At the LAK on r²SCAN geometries level, a Zn atom (neighbours O at 1.93, 2.00 and 2.01 Å; H at 1.82 Å; nearest metal Ga at 2.92 Å; 1.56 Å from the defect) at an O vacancy holding one H (charge 0; as H on metal; the missing O was bonded to 2 Ga and 1 Zn; nearest metals Zn at 1.6 Å, Ga at 2.0 Å, Ga at 2.6 Å, Ga at 3.2 Å and Zn at 3.2 Å) in a-Ga-Zn-O (cation ratio Ga:Zn = 1:2) (remark: not checked against measurements; a learned potential made the glass; it may ionize in a larger cell; the isotropic part lacks core polarization; this form is never the stable one in HSE06) shows an isotropic part of the ⁶⁷Zn hyperfine interaction of 20.3 MHz, a ⁶⁷Zn hyperfine principal value (smallest in magnitude) of 19.4 MHz, a ⁶⁷Zn hyperfine coupling Ayy (intermediate-magnitude principal value) of 19.7 MHz and a ⁶⁷Zn hyperfine principal value (largest in magnitude) of 21.6 MHz.
At the HSE06 on r²SCAN geometries level, a Zn atom (neighbours O at 1.99, 2.00 and 2.00 Å; nearest metal Zn at 2.70 Å; 1.91 Å from the defect) with the most spin in its sphere at an O vacancy holding one H (charge 0; as H on metal; the missing O was bonded to 1 Ga and 3 Zn; nearest metals Zn at 1.7 Å, Zn at 1.9 Å, Ga at 2.1 Å, Zn at 2.2 Å and In at 3.4 Å) in a-InGaZnO₄ (remark: not checked against measurements; a learned potential made the glass; it may ionize in a larger cell; the isotropic part lacks core polarization; this form is never the stable one in HSE06) shows an isotropic part of the ⁶⁷Zn hyperfine interaction of 384 MHz, a ⁶⁷Zn hyperfine principal value (smallest in magnitude) of 374 MHz, a ⁶⁷Zn hyperfine coupling Ayy (intermediate-magnitude principal value) of 375 MHz and a ⁶⁷Zn hyperfine principal value (largest in magnitude) of 404 MHz.
At the HSE06 on r²SCAN geometries level, a Zn atom (neighbours O at 2.00, 2.00, 2.03 and 2.08 Å; nearest metal Zn at 2.91 Å; 3.36 Å from the defect) at an O vacancy holding one H (charge 0; as H on metal; the missing O was bonded to 2 Ga and 1 Zn; nearest metals Ga at 1.7 Å, Zn at 2.0 Å, Ga at 2.9 Å, Zn at 3.0 Å and Zn at 3.3 Å) in a-Ga-Zn-O (cation ratio Ga:Zn = 1:5) (remark: not checked against measurements; a learned potential made the glass; it may ionize in a larger cell; the isotropic part lacks core polarization; this form is never the stable one in HSE06) shows an isotropic part of the ⁶⁷Zn hyperfine interaction of 52.8 MHz, a ⁶⁷Zn hyperfine principal value (smallest in magnitude) of 48.7 MHz, a ⁶⁷Zn hyperfine coupling Ayy (intermediate-magnitude principal value) of 51.9 MHz and a ⁶⁷Zn hyperfine principal value (largest in magnitude) of 57.7 MHz.
According to r2SCAN, a Zn atom (neighbours O at 1.93, 1.93 and 2.08 Å; nearest metal Ga at 2.81 Å; 2.14 Å from the defect) at an O vacancy with one H 2.0 Å away (charge 0; as H on metal; the missing O was bonded to 2 Ga and 1 Zn; the metals nearest to the vacant site are Ga at 1.6 Å, Zn at 2.1 Å, Ga at 2.3 Å, Ga at 3.1 Å and Zn at 3.1 Å) in a-InGaZnO (In:Ga:Zn = 1:2:1) (remark: not checked against measurements; a learned potential made the glass; the isotropic part lacks core polarization; this form is never the stable one in HSE06) has an isotropic part of the ⁶⁷Zn hyperfine interaction of 225 MHz, a ⁶⁷Zn hyperfine principal value (smallest in magnitude) of 213 MHz, a ⁶⁷Zn hyperfine coupling Ayy (intermediate-magnitude principal value) of 217 MHz and a ⁶⁷Zn hyperfine principal value (largest in magnitude) of 244 MHz.